{"compound": "monoclinic P21/c HfO2", "system": "lattice-matched to the polar phase's (101) plane under 0% biaxial strain, in its own preferred orientation by energy", "method": "DFT-LDA", "remark": "not checked against measurements; the monoclinic phase is strongly distorted; linear only in small fields; functionals disagree widely", "mean static dielectric constant at fixed strain": 69.4, "static permittivity normal to the film (at fixed strain, with its long axis at about 45° to the film's normal, its twofold axis in the film's plane and the normal within its acute angle)": 48.8, "lowest eigenvalue of the clamped static dielectric tensor": 16.0, "intermediate principal value of the clamped static dielectric tensor": 28.2, "largest principal static dielectric constant at fixed strain": 163.9}